Calculated properties

formula, case, theory, remark, stable charge across the gap of Si [e]
B on Si's site near the interface of SiO2 on Si(001) (model 3), 1.8 Å into the Si from interface 1, TASK, one site in one model; shallow levels aren't counted, -1